Computed values

Task: estimate the DFT (r2SCAN) result for Ca₄SbAsO [I4mm, tetragonal].
Answer: max. k_t² 5.9 %, maximum longitudinal piezoelectric charge constant 11.3 pC/N, maximum longitudinal piezoelectric constant e33 0.87 C/m2, maximum piezoelectric voltage constant g33 over all directions 77.7 mV m/N, dh 6.5 pC/N and largest shear piezoelectric strain coefficient in any orientation 10.6 pC/N

Q: What does DFT (r2SCAN) give for Ca₂MgGaN₃ [Cm, monoclinic]?
A: The max. k_t² is 4.7 %, the maximum longitudinal piezoelectric charge constant is 8.9 pC/N, the maximum longitudinal piezoelectric constant e33 is 1.31 C/m2, the maximum piezoelectric voltage constant g33 over all directions is 42.4 mV m/N, the dh is 11.4 pC/N and the largest shear piezoelectric strain coefficient in any orientation is 21.6 pC/N.

Q: What does DFT (r2SCAN) give for KBi₃O₆ [R3, rhombohedral]?
A: The max. k_t² is 38.9 %, the maximum longitudinal piezoelectric charge constant is 42.8 pC/N, the maximum longitudinal piezoelectric constant e33 is 2.37 C/m2, the maximum piezoelectric voltage constant g33 over all directions is 165.7 mV m/N, the dh is 42.1 pC/N and the largest shear piezoelectric strain coefficient in any orientation is 35.4 pC/N.

Task: estimate the DFT (r2SCAN) result for α-GaN.
Answer: max. k_t² 1.5 %, maximum longitudinal piezoelectric charge constant 2.5 pC/N, maximum longitudinal piezoelectric constant e33 0.75 C/m2, maximum piezoelectric voltage constant g33 over all directions 25.9 mV m/N, dh 0.1 pC/N and largest shear piezoelectric strain coefficient in any orientation 3.6 pC/N